DFT results

| Formula | Space group | Theory | Largest atomic moment [μB] | Magnetisation [T] | Size of the spin polarisation at Fermi level [%] | Lead of parallel spins over the best other order [meV per magnetic atom] |
|---|---|---|---|---|---|---|
| FeIr | P4/nmm | DFT (r2SCAN) | 3.00 | 0.00 | 0.0 | -26 |